First-principles data

At the r2SCAN+rVV10//rev-vdW-DF2 level, the elementary step MoOF$_{4}$* → MoF$_{4}$* + O* on O-covered Mo(110) with 10.7 preadsorbed O atoms per nm² (surface cell area 1.12 nm²) (remark: the same calculation in rev-vdW-DF2 missed its lab check on clean surfaces' barriers; the layer has a lower arrangement that the search missed; the layer rearranges into a higher form than its reference, and a lower one may exist) shows an E$_{TS}$ − E(gas-phase reactant) of -1.26 eV and a change in transition-state energy from the clean surface, with both energies relative to the gas of 2.81 eV. At the optB88-vdW//rev-vdW-DF2 level, adsorbed HCOOH splitting into adsorbed HCO and OH on Ir(111) predosed with 1.2 (EtCp) per nm² (surface cell area 1.61 nm²) (remark: the same calculation in rev-vdW-DF2 missed its lab check on clean surfaces' barriers; any barrier to entering the layer is left out) shows an E$_{TS}$ − E(gas-phase reactant) of -0.41 eV. According to optB88-vdW//rev-vdW-DF2, H transfer from adsorbed HCHO to the surface, leaving adsorbed HCO, on Ru(0001) already bearing 1.9 MeCp ligands per square nanometer (surface cell area 1.59 nm²) (remark: the same calculation in rev-vdW-DF2 missed its lab check on clean surfaces' barriers; any barrier to entering the layer is left out) has an E$_{TS}$ − E(gas-phase reactant) of -1.22 eV.